{"formula": "hexagonal Co", "sg": "No. 194", "case": "decohesion at a (0001) layer of cadmium atoms substituting for cobalt, 1 Cd per 4 primitive in-plane unit cells (planar density 4.78 × 10¹⁴ cm⁻²), electrically neutral cell, fracture plane between layers initially 1.98 Å apart", "xc": "r2SCAN+rVV10 on rescaled PBEsol geometries", "remark": "not checked against measurements", "change in the work of rigid separation from the pure host value, per cadmium atom [eV]": -1.12, "critical cleavage stress σc for rigid separation, estimated at the PBEsol peak-stress opening [GPa]": 30.3, "relative change in peak traction with respect to the pure crystal, estimated at the PBEsol peak opening [%]": -17.7}
{"formula": "cubic Cu", "sg": "No. 225", "case": "decohesion at a (111) layer of cadmium atoms substituting for copper, 1 Cd per 4 primitive in-plane unit cells (planar density 4.52 × 10¹⁴ cm⁻²), electrically neutral cell, fracture plane between layers initially 2.06 Å apart", "xc": "r2SCAN+rVV10 on r2SCAN geometries", "remark": "not checked against measurements", "change in the work of rigid separation from the pure host value, per cadmium atom [eV]": -0.67, "critical stress σc for rigid cleavage, estimated at the r²SCAN peak-stress opening [GPa]": 20.7, "peak traction change Δσ_max/σ_max,0 relative to the pure crystal (estimated at the r²SCAN peak opening) [%]": -13.9}